DFT results

At the vdW-DF3-opt2 level, Ti6TaMoCu4 (No. 139) shows a volume of 15 Å³/atom.

At the DFT-HSE06 level, ordered Al<sub>0.25</sub>In<sub>0.75</sub>N (#221) shows a volume of 12 Å³/atom.